DFT results

At the r2SCAN with semicore states level, an In atom (bonded to 5 O at 2.07 to 2.25 Å) in a-InGaO (In:Ga = 2:1) (quenched sample no. 6, free of defects) (remark: such values missed their lab check, which had only other elements; a learned potential made the glass; the sign means little, as η is near 1) shows a quadrupole coupling C_Q of ¹¹⁵In of -185 MHz. According to PBEsol, a single manganese adatom on rhodium (111) subjected to 1.5% in-plane biaxial compression has a distance to the nearest Rh atom (at its lowest site) of 2.45 Å, a height above the clean surface's outermost atom (at its lowest site) of 1.91 Å, a Bader charge (at its lowest site) of 0.65 e, a magnitude of its Hirshfeld spin moment (at its lowest site) of 4.17 μB and an energy in the hcp hollow less that in the fcc hollow of -0.040 eV. At the r2SCAN level, CW (space group #187) (WC-type crystal, [2-1-10] compressive loading, cell otherwise free to relax) shows a true compressive stress (at 0.8% compressive strain) of 5.31 GPa, a true compressive stress (at 2% compressive strain) of 13.9 GPa, a true compressive stress (at 4% compressive strain) of 30.1 GPa, a true compressive stress (at 6% compressive strain) of 48.5 GPa, a true compressive stress (at 8% compressive strain) of 69.9 GPa and a true compressive stress (at 10% compressive strain) of 94.5 GPa. According to RPBE on r2SCAN geometries, one impact of a neutral 15 eV Ar atom on restructured amorphous Si<sub>3</sub>N<sub>4</sub> with fluorine and NH (normal incidence, impact parameter 1.77 Å to H (0.7 Å above the top) and 1.30 Å to N (at the top), slab at 0 K, at the instant of peak force on the projectile) (remark: not checked against measurements; one trajectory, not a mean; a learned potential made the glass) has a potential energy (relative to the slab at rest and the projectile far away) of 8.38 eV. At the RPBE//rev-vdW-DF2 level, the elementary step TiF<sub>4</sub>* + SiH<sub>3</sub>* → TiF<sub>3</sub>* + SiH<sub>3</sub>F* on Si/Ti-terminated Ti<sub>5</sub>Si<sub>3</sub>(0001) (remark: the program warned about an electronic state; only an estimate, as no saddle converged) shows an activation barrier from the separately adsorbed reactants of 0.64 eV. According to PBEsol + harmonic transition-state theory on rescaled r2SCAN geometries and vibrations, O migration by the interstitial mechanism in V2N (space group P-31m) (in the fastest direction, within the (001) plane) (remark: not checked against measurements; one saddle of the network is mostly a move of host atoms, with an assumed prefactor) has a log10 of the diffusivity in m²/s (100 °C) of -30.4, a log10 of the diffusivity in m²/s (400 °C) of -19.9, a log10 of the diffusivity in m²/s (800 °C) of -15.1, an activation energy of diffusion (Arrhenius slope at 400 °C) of 1.73 eV and a log10 of the diffusion prefactor D0 in m²/s (400 °C) of -6.9. According to r2SCAN+rVV10, the reaction F* + H* → HF(g) (recombinative desorption) at facing atoms of two dimer rows (Si-F and Si-H) on Si(001) 2×1 surface without co-adsorbates (cell cross-section 2.36 nm² parallel to the surface) has a zero-point correction to the activation barrier of -0.14 eV. According to ωB97X-D3(BJ), the pre-reaction complex of the gas-phase ligand exchange PtH<sub>3</sub>F<sub>3</sub> + AlH<sub>3</sub> → PtH<sub>4</sub>F<sub>2</sub> + AlH<sub>2</sub>F (S = 1) has a F-Al distance (additional bond between the two reactants) of 1.75 Å, a total Hirshfeld charge on the first reactant's atoms of -0.39 e and a net spin population on the first reactant's atoms of 0.06. At the PW6B95-D3(BJ)//ωB97X-D3(BJ) level, the gas-phase oxidative addition Rh(hfac)(CO) + HCl → RhH(hfac)Cl(CO) (hfac: hexafluoroacetylacetonate) (remark: the same calculation in ωB97M-V missed its lab check on activation energies) shows a transition-state enthalpy at 298 K (relative to the separated reactants, singlet path, step 2 of 2) of -71.2 kJ/mol. At the PBEsol on HSE06 geometries level, Sc on Hf's site in HfO2 (space group Pca21) (charge 0, spin 1/2, about C1 symmetry, nucleus: O with 3 Hf at 2.04 to 2.16 Å, 2.74 Å from the atom with the most spin) (remark: a lower, rearranged state exists; the electron may be partly the host's own) shows an isotropic ¹⁷O hyperfine coupling a of -3.46 MHz, an axial ¹⁷O hyperfine coupling b (A∥ = a + 2b) of -5.10 MHz, a quadrupole coupling eQVzz/h of ¹⁷O of 2.01 MHz and a net spin on the atom (in its Voronoi cell) of 0.031 electrons. At the TASK level, nitrogen substituting for silicon with added hydrogen close to the interface between Si<sub>4</sub>O<sub>5</sub>N<sub>2</sub> and Si(001) (z = 2.1 Å into Si, with z = 0 at interface 1) (remark: one site in one model; one charge is only metastable; the passivant doesn't stay bonded at the defect; includes a wider rearrangement of the stack; the same calculation in HSE06 missed its lab check) shows a transition level above valence band of Si (+1/0) of -1.12 eV. At the LAK on r2SCAN geometries level, an O atom (neighbours Zn at 2.04 Å (which has 5 O), In at 2.11 Å (6 O), In at 2.18 Å (3 O), In at 2.23 Å (6 O); 3.4 Å from the defect) at an O vacancy (charge 0; the missing O was bonded to 2 In and 2 Zn; nearest metals In at 1.4 Å, Zn at 1.7 Å, In at 2.6 Å, Zn at 2.7 Å and Zn at 3.0 Å) in a-InZnO (In:Zn = 1:1) (remark: such values missed their lab check; a learned potential made the glass; it may ionize in a larger cell) shows a quadrupole coupling C_Q of ¹⁷O of 1.91 MHz and a field-gradient asymmetry η of 0.33. According to rev-vdW-DF2, the reaction Sc(acac)3(g) + SiH2Cl2(g) → ScSi(s) + 9/4 CH3C(O)CHCCH2(g) + 15/4 CO(g) + 15/4 H2(g) + 2 HCl(g) (acac: acetylacetonate) (remark: this method missed its lab check, putting depositions too far uphill) has an electronic reaction energy of 16.26 eV, a reaction free energy with each gas at 1 bar (200 °C) of 7.99 eV, a reaction free energy with each gas at 1 bar (300 °C) of 6.53 eV and a reaction free energy with each gas at 1 bar (400 °C) of 5.07 eV. At the transition-state theory on HSE06-D3(BJ)//r2SCAN+rVV10 level, the reaction GeCl3* → GeCl2* + Cl* (decomposition of an adsorbed fragment; the group's Cl moves to a surface Ge atom that is two bonds from its site, and its Ge atom bonds to a surface Ge atom that is two bonds from its site) at the two atoms of one dimer (Ge-GeCl3 and Ge-Cl) on Ge(001) 2×1 surface without co-adsorbates (cell cross-section 2.56 nm² parallel to the surface) (remark: r2SCAN+rVV10 missed its lab check on barriers; a higher saddle may lie on the way; a state with two lone dangling bonds may have a lower, spin-polarized form; other bonds change too) shows a log10 of the rate constant of crossing the barrier in s⁻¹ (300 °C) of 4.2, a log10 of the rate constant of crossing the barrier in s⁻¹ (400 °C) of 5.6 and a log10 of the rate constant of crossing the barrier in s⁻¹ (500 °C) of 6.6. At the r2SCAN+rVV10 level, AsH<sub>3</sub>(ads) on clean Cu(100) (coverage 0.99 × 10¹⁴ cm⁻², molecular state) shows a deformation energy of the surface of 0.03 eV, a deformation energy of the adsorbate of 0.04 eV, an interaction energy of the deformed adsorbate and surface of -0.89 eV, a nonlocal dispersion term of the adsorption energy of -0.22 eV, a zero-point energy change on adsorption of 0.04 eV and a highest harmonic wavenumber of the adsorbate of 2199 cm-1. According to RPBE//rev-vdW-DF2, the decomposition of SiH<sub>2</sub>Cl<sub>2</sub>* into SiH<sub>2</sub>Cl* and Cl* over Si-terminated C54 TiSi<sub>2</sub>(111) with C<sub>6</sub>H<sub>6</sub> preadsorbed at 1.7 × 10¹⁴ cm⁻² (1.82 nm² of surface per periodic cell) (remark: the saddle has no imaginary mode on a rigid slab) has a reverse activation barrier from the separately adsorbed products of 0.55 eV and an energy of the transition state relative to the gas-phase reactant of 0.49 eV. According to r2SCAN molecular dynamics, the recoil ejection of AlBr2 from the surface of initially bare Al(111), then modified (added Br: 10.9 per nm²) (kick along the outward normal to the group AlBr2 as a whole, which has 2 Al-Br bonds to the surface and whose Al lies 2.06 Å below the highest atom, 0.83 nm² cell at 0 K, one trajectory after a recoil of 1.834 eV, the departing fragment being the kicked atoms with any ligands that hung on them, less any that have broken away) (remark: may be off, as the trajectory didn't conserve energy well) has a greatest force pulling the departing fragment back of 1.60 eV/Å and a rise of the departing fragment at the greatest force of 0.68 Å. At the r2SCAN+rVV10 level, MoCl5 adsorbed on α-cristobalite SiO2(101) with 4.9 Si-CH3 per nm² (coverage 0.61 per nm², intact) (remark: at best metastable, as a reacted form is lower in r2SCAN+rVV10) shows a deformation energy of the surface of 0.03 eV, a deformation energy of the adsorbate of 0.01 eV, an interaction energy of the deformed adsorbate and surface of -0.42 eV, a nonlocal dispersion term of the adsorption energy of -0.32 eV, a zero-point energy change on adsorption of 0.02 eV and a highest harmonic wavenumber of the adsorbate of 449 cm-1. At the HSE06 on r2SCAN+rVV10 geometries level, non-polar orthorhombic (Pbcn) HfO2 with Ca on 6.25% of the cation sites and Nb on 12.5% of the cation sites (stress-free, one quasi-random Hf26Nb4Ca2O64 cell) (remark: not checked against measurements) shows a highest filled level relative to the polar Pca21 phase's (aligned at the anions) of -0.22 eV and a lowest empty level relative to the polar Pca21 phase's (aligned at the anions) of -0.06 eV. At the r2SCAN level, ZnSe (F-43m) with 6.25% of the Zn atoms replaced by Na (1.4×10²¹ cm⁻³) (periodic neutral impurities, r2SCAN lattice of the undoped host, spin-orbit coupling neglected) (remark: not checked against measurements) shows a calculated band gap of the undoped host of 1.850 eV. According to r2SCAN, a Zn atom (bonded to 4 O; 3.99 Å from the defect) at an O vacancy holding one H (charge -1; as H on metal; the missing O was bonded to 2 In, 1 Ga and 1 Zn; nearest metals In at 2.0 Å, In at 2.2 Å, Zn at 2.5 Å, Ga at 3.0 Å and Zn at 3.1 Å) in amorphous InGaZnO_x (In/Ga/Zn molar ratio 2/1/3) (remark: such values missed their lab check; a learned potential made the glass; metals trap two of the electrons, and in HSE06 such forms are almost never as stable as charge +1) has a quadrupole coupling C_Q of ⁶⁷Zn of -15.0 MHz and a field-gradient asymmetry η of 0.13. At the RPBE ΔSCF on r2SCAN+rVV10 geometries level, a surface W atom (bonded to O and 10 W, and to N of the adsorbate; 1.0 Å below the adsorbate-free surface's top heavy atom) beside the adsorbed product of the step SiMe3(NMe2) → SiMe3* + NMe2* on W(110), with half a layer of O in threefold hollows (2×1) (coverage 0.88 per nm²) (remark: its lab check passed, but had no case like this; the product may have lower forms) shows a core-level W 4f7/2 binding energy (from the Fermi level, calibrated to one measured line) of 31.64 eV and a core-level W 4f7/2 binding-energy shift (relative to the substrate's own line) of 0.24 eV. According to LDA, the noncentrosymmetric orthorhombic Pca2₁ polymorph of Hf<sub>0.5</sub>Zr<sub>0.5</sub>O<sub>2</sub> ((101) epitaxial film, biaxial strain of -1%, alloy modelled by one Hf<sub>16</sub>Zr<sub>16</sub>O<sub>64</sub> SQS, spatially uniform switching via a tetragonal structure) (remark: not checked against measurements) has a switching barrier of 61.5 meV per formula unit and a spontaneous polarization (half the charge switched along c) of 58.9 μC/cm². At the ωB97M-V//r2SCAN+rVV10 level, the reaction O-H* + O-AlMe2* → (O)2AlMe* + CH4 (later ligand exchange; following O-H* + AlMe3 → O-AlMe2* + CH4; the grafted Al is bonded to one O and one OH of the surface) on hydroxylated hexagonal La2O3(0001), with 10.0 OH per nm² (1.20 nm² cell) (remark: r2SCAN+rVV10 missed its lab check on barriers; may be largely strain; other bonds change too) shows an activation barrier of 1.27 eV and a reverse barrier (from the adsorbed products) of 1.20 eV. At the HSE06-D3(BJ)//r2SCAN+rVV10 level, the reaction O-H* + AsCl3 → O-AsCl2* + HCl (first ligand exchange) on hydroxylated α-phase Al<sub>2</sub>O<sub>3</sub>(0001) at 15.3 bridging OH per nm² (calculated in a cell of 1.37 square nanometers) (remark: not checked against measurements) shows an adsorption energy before reaction (negative if bound) of -0.95 eV, a reaction energy (from the separated reactants to the separated products) of -0.48 eV, a reaction energy (from the separated reactants to the adsorbed products, before desorption) of -1.03 eV and a desorption energy of the gaseous product of 0.55 eV. At the ωB97X-D3(BJ) level, the gas-phase reaction Rh(C5H5)(C4H6) + HI → Rh(CH<sub>2</sub>CHCHCH<sub>2</sub>)I + C5H6 shows an activation entropy at 298 K and 1 bar (from separated reactants, singlet path) of -155.2 J/(mol K) and a zero-point contribution to the activation enthalpy (from separated reactants, singlet path) of 5.5 kJ/mol. At the rev-vdW-DF2 level, H<sub>2</sub>O<sub>2</sub>* dissociation to 2 OH* on Ir(111) pre-covered with 9.7 O atoms/nm² (1.03 nm² of surface per periodic cell) (remark: this method missed its lab check on clean surfaces' barriers; a structure isn't fully relaxed; the layer rearranges into a higher form than its reference, and a lower one may exist; the search may have missed a lower arrangement of the layer) shows an energy of the transition state less that on the clean surface, both relative to the gas of 0.43 eV. According to r2SCAN with semicore states, an O atom (bonded to 3 Ga at 1.87 to 2.15 Å) in a-InGaO (In:Ga = 1:5) (quenched sample no. 7, free of defects) (remark: such values missed their lab check; a learned potential made the glass) has a quadrupole coupling C_Q of ¹⁷O of 3.12 MHz. According to HISS + one-dimensional multiphonon theory with HSE06 coupling, yttrium substituting for zirconium (YZr) in baddeleyite (O<sub>2</sub>Zr) (total magnetization (μB): 2 for q = +1, 1 for q = 0, metastable minimum for q = +1) (remark: the same atoms are lower as another defect; the host also self-traps holes; from an extrapolated curve; near or past the s-wave limit, so it only shows fast capture; such values missed their lab check badly, and real capture can be far faster) has a direct multiphonon capture cross-section at 300 K (hole capture at charge 0) of 2.5e-14 cm². According to rev-vdW-DF2, the reaction H2* → 2 H* on Al/Sc-terminated Al3Sc(111) precovered with 16.4 Al per nm² (1.16 nm² of surface per periodic cell) (remark: not checked against measurements; the surface itself rearranges) has a reaction energy (each species adsorbed separately) of -0.66 eV. According to rev-vdW-DF2, atomic H adsorbed on Al-terminated RuAl(100) precovered with 3.1 (Cp) per nm² (1.61 nm² cell) (remark: this method missed its lab check on clean surfaces; the clean surface's cell may differ in width) has a change in adsorption energy from the clean surface (positive if weaker) of -0.11 eV. At the RPBE//rev-vdW-DF2 level, SiH<sub>3</sub>Cl* → SiH<sub>3</sub>* + Cl*, Ni/Si-terminated NiSi(111), 1.9 acac nm⁻² precoverage (1.54 nm² cell, acac: acetylacetonate) (remark: getting through the layer probably has a higher barrier) shows a reverse activation barrier from the separately adsorbed products of 1.44 eV and an energy of the transition state relative to the gas-phase reactant of 0.69 eV.